First-principles data

NICl [P1̄] | r2SCAN+D3(BJ) | length of lattice vector a 4.217 Å | unit cell dimension b 6.646 Å | c 7.320 Å | theoretical density 3.087 g/cm³ | mean NN distance 2.077 Å | I–neighbour distance averaged over the 2 closest atoms 2.570 Å
Ta3NbW2Mo2 [Pmm2] | DFT (PBEsol) | lowest q = 0 optical phonon frequency ν_opt (minus sign if imaginary) 110.8 cm⁻¹ | λ_ep 0.250 | electron mean free path at 300 K 16.60 nm
GeSi₃C₄ [P4̄m2], +3% strain applied along the [001] axis | hybrid DFT (HSE06) | computed minimum vertical band gap 2.474 eV
Li₃TlI₄ [Cmmm] | DFT-LDA | total (electronic + ionic) dielectric constant 39
GaAl₅P₃Bi₃ [Pmm2] | DFT (PBEsol) | computed band gap 0.0 eV
Pt₂AgAu [P2/m] | DFT (PBEsol) | DOS within ~0.2 eV of E_F 0.494 states/eV per atom | Fermi-surface average of v_F 6.224 10⁵ m/s
Pt₂InZn [Pmmm] | PET-OMAD-S (machine-learned potential) (remark: without LO-TO splitting) | highest optical phonon frequency at Γ 197 cm⁻¹
RbAgSe [P4/nmm] | PET-MAD-S 1.6 (machine-learned potential) (remark: without LO-TO splitting) | highest optical phonon frequency at Γ 134 cm⁻¹